First-principles data

crystal & case & method & remark & Si 2p CEBE (zero at EF, scale calibrated to one measured line) [eV] \\
\hline
amorphous Al2O3 between Mo(110) electrodes with 6.2 more O per nm² & added Si atom (bonded to 8 Mo at 2.50 to 2.96 Å; 0.3 Å into the electrode from the electrode's outer plane) at Si on Mo's site (0.3 Å into the electrode from the electrode's outer plane) in a stack & LAK ΔSCF on r2SCAN geometries & atoms' shifts narrowly missed their lab check; one small model of the interface; the stack has a lower, rebuilt form & 99.20 \\
monoclinic HfO2(010) between TiN(001) electrodes & added Si atom (bonded to 1 O at 1.68 Å and 3 N at 1.78 to 1.88 Å; 0.5 Å outside the electrode's outer plane) at Si on Ti's site (0.5 Å outside the electrode's outer plane) in a stack & PBEsol ΔSCF on r2SCAN geometries & atoms' shifts narrowly missed their lab check; one small model of the interface; the stack has a lower, rebuilt form; the oxide's binding energies are probably too high & 101.73 \\